Computed values

a-InGaZnO4 (cooling rate 270 K/ps), In atom (bonded to 6 O; 3.58 Å from the defect) at an O vacancy (charge +2; the missing O was bonded to 1 In, 1 Ga and 1 Zn; nearest metals Zn at 1.7 Å, In at 2.1 Å, Ga at 2.9 Å, Zn at 3.2 Å and Zn at 3.5 Å) by r²SCAN (remark: such values missed their lab check, which had only other elements; a learned potential made the glass; includes a lasting rearrangement of the glass) -> quadrupole coupling C_Q of ¹¹⁵In 176 MHz, field-gradient asymmetry η 0.40
amorphous In-Ga-Zn oxide (In:Ga:Zn = 2:1:1), In atom (bonded to 5 O; 3.25 Å from the defect) at interstitial H (charge +1; as a hydroxyl; nearest metals Zn at 2.3 Å, Ga at 2.4 Å, Zn at 2.9 Å, Zn at 3.0 Å and In at 3.0 Å) by HSE06 on r2SCAN geometries (remark: such values missed their lab check, which had only other elements; a learned potential made the glass; the structure isn't a minimum in HSE06) -> quadrupole coupling C_Q of ¹¹⁵In -389 MHz
amorphous In2O3, In atom (bonded to 4 O at 2.04 to 2.12 Å), defect-free, quenched sample 3 by LAK on r2SCAN geometries (remark: such values missed their lab check, which had only other elements; a learned potential made the glass) -> quadrupole coupling C_Q of ¹¹⁵In 184 MHz